Simulation summary

compound, case, method, Bader charge of the B atom in charge state +1 [e]
B1 lead(II) selenide, B-on-Pb substitution, r2SCAN+rVV10, 0.91